First-principles data

At the r2SCAN level, H interstitial near the amorphous SiO$_2$/amorphous InGaZnO$_4$ interface (depth of 4.1 Å in amorphous SiO$_2$ from interface 2, 1 O neighbor(s) in charge state +1, 1 Si neighbor(s) in charge state -1) (remark: one site in one model; one charge is only metastable; not converged with the cell's size; the same calculation in HSE06 missed its lab check) shows an E(+1/-1) − E$_V$, with E$_V$ of amorphous InGaZnO$_4$ of 2.62 eV.